First-principles data

Formula  Case  Functional  Remark  Ionisation energy [eV]
GeSb2SeTe3  sheet, +4% biaxial strain in its plane  HSE06@PBE  doubtful  5.04
Bi₂P₂SeTe₂S₃  free-standing 2D crystal  PBE0@PBE  doubtful  6.11
PbSe  free-standing 2D crystal  DFT-PBE  doubtful  6.39
InGaSe₃  free-standing 2D crystal, uniaxial strain of +2% in the sheet plane, transverse to the shortest primitive vector  DFT-PBE  doubtful  6.17
Sn₂CO₂  free-standing 2D crystal, +3% equibiaxial in-plane strain  DFT-PBEsol  -  7.06
GeSb₂Se₄  free-standing 2D crystal  DFT (LDA)  doubtful  5.64
ordered WS₀.₅Se₁.₅  free-standing 2D crystal, uniaxial strain of +3% in the sheet plane, transverse to the shortest primitive vector, no Poisson relaxation  SCAN  doubtful  5.37
Mo2SSe3  sheet, +0.8% biaxial strain in its plane  DFT-PBEsol  doubtful  5.69
WSSe  free-standing 2D crystal  DFT (LDA)  doubtful  6.02
ordered Sn₀.₅Ge₀.₅Se  free-standing 2D crystal  RPBE  doubtful  4.87
Hf₂PtS₅Se  free-standing 2D crystal  DFT-PBE  doubtful  5.94
MoSe₂  free-standing 2D crystal, -1.5% equibiaxial in-plane strain  DFT-PBE  -  5.25
GeSn3O4  sheet  PW91  -  5.41
GeCrTe₃  free-standing 2D crystal  DFT-PBE  -  4.85
GeSe  sheet, +1% uniaxial strain in its plane, at right angles to a shortest lattice vector  DFT-PBE  -  4.22
BiSbS3  sheet  HSE06@PBE  doubtful  6.44
Hf2ZrS6  sheet, -1% biaxial strain in its plane  rev-vdW-DF2  -  6.48
HfSSe  free-standing 2D crystal, +1.5% equibiaxial in-plane strain  DFT-PBE  -  5.92
GaS  sheet, +6% uniaxial strain in its plane, at right angles to a shortest lattice vector  PBE0@PBE  -  7.01
ScSbSTe2  sheet  HSEsol  doubtful: the step to a band edge, which was taken from another method's bands, may not hold here  5.31
Sn₂ZrPtS₄Se₄  free-standing 2D crystal  LAK  -  6.34
BiInSe₂Te  free-standing 2D crystal  DFT-PBEsol  doubtful  5.71
GeBi₂Te₄  free-standing 2D crystal, uniaxial strain of +1% in the sheet plane, transverse to the shortest primitive vector, no Poisson relaxation  DFT-PBE  doubtful  4.65
PbO  sheet, -1.5% uniaxial strain in its plane, at right angles to a shortest lattice vector  HSE06@PBE  -  5.39